Simulation summary

DFT-r2SCAN predicts that CuMgPI (Pmm2) (under an applied pressure of 1 GPa) has an a-axis length of 3.682 Å, a b-axis length of 4.293 Å, a unit cell dimension c of 6.375 Å, a density of 4.049 g/cm3, a mean nearest-neighbour distance of 2.431 Å and a mean Mg-site bond distance (CN = 2) of 2.461 Å.